{"formula": "ordered InZr0.5Ti0.5", "sg": "P4mm", "xc": "HSE06", "formation energy from the elements [eV/atom]": -0.07}
{"formula": "LaMg3", "sg": "P63/mmc", "xc": "HSE06", "remark": "doubtful: it includes the strain energy of another functional's geometry", "formation energy from the elements [eV/atom]": -0.13, "experiment": "LaMg3 (Fm-3m): formation enthalpy = -12.9 kcal/mol (298 K)"}
{"formula": "BaOSeZn", "sg": "Cmcm", "xc": "r2SCAN", "formation energy from the elements [eV/atom]": -2.01}
{"formula": "B4NbTa2", "sg": "Immm", "xc": "LDA", "formation energy from the elements [eV/atom]": -0.82}
{"formula": "Al4N3P", "sg": "Cm", "xc": "r2SCAN", "formation energy from the elements [eV/atom]": -1.11}
{"formula": "GeInSbSe", "sg": "P3m1", "xc": "HSE06+D3(BJ)", "formation energy from the elements [eV/atom]": -0.22}
{"formula": "Cr2Ni5Pt", "sg": "I4/mmm", "xc": "PBEsol", "formation energy from the elements [eV/atom]": -0.04}
{"formula": "KLi3O2", "sg": "Pn-3m", "xc": "RPA@r2SCAN", "formation energy from the elements [eV/atom]": -1.36}
{"formula": "MgSeTe2Zn2", "sg": "P3m1", "xc": "r2SCAN", "formation energy from the elements [eV/atom]": -0.77}
{"formula": "B2Al2PAs3", "sg": "Cm", "xc": "PBEsol", "formation energy from the elements [eV/atom]": -0.06}
{"formula": "Br6InKSr2", "sg": "R3", "xc": "r2SCAN", "formation energy from the elements [eV/atom]": -2.09}
{"formula": "2H-VTe2", "sg": "P63/mmc", "xc": "MACE-MPA-0 (machine-learned potential)", "remark": "doubtful: it includes the strain energy of another functional's geometry", "formation energy from the elements [eV/atom]": -0.30}